Simulation summary

According to r²SCAN+rVV10, Li2SnBi (space group No. 123) has a density of 6.41 g/cm³, an energy above competing phases of 63 meV/atom, a cohesive energy of 2.67 eV/atom and a states at Fermi level of 0.32 per eV per atom. At the r2SCAN level, BaAuPb3 (space group C2/m) shows a density of 9.88 g/cm³, a cohesive energy of 3.22 eV/atom and a states at Fermi level of 0.415 per eV per atom. According to PBE, LaSn2 (space group No. 65) has a density of 7.09 g/cm³, an energy above competing phases of 10 meV/atom, a cohesive energy of 4.19 eV/atom and a states at Fermi level of 0.59 per eV per atom. According to r2SCAN, LiZnSi (space group F-43m) has a density of 3.39 g/cm³, an energy above competing phases of 179 meV/atom, a cohesive energy of 2.61 eV/atom and a states at Fermi level of 0.37 per eV per atom. At the r2SCAN level, SrAu3Ge (space group No. 129) shows a density of 11.27 g/cm³, an energy above competing phases of -20 meV/atom, a cohesive energy of 3.74 eV/atom and a states at Fermi level of 0.43 per eV per atom. At the PBE level, HfMnB4 (space group Cmmm) shows a density of 8.75 g/cm³, an energy above competing phases of 8 meV/atom, a cohesive energy of 6.57 eV/atom and a states at Fermi level of 0.29 per eV per atom. At the PBE level, YRu2Si2 (space group I4/mmm) shows a density of 6.89 g/cm³, an energy above competing phases of -152 meV/atom, a cohesive energy of 6.26 eV/atom and a states at Fermi level of 0.48 per eV per atom. According to r²SCAN+rVV10, LiTlSe (space group No. 129) has a density of 6.81 g/cm³, an energy above competing phases of 32 meV/atom and a cohesive energy of 3.12 eV/atom.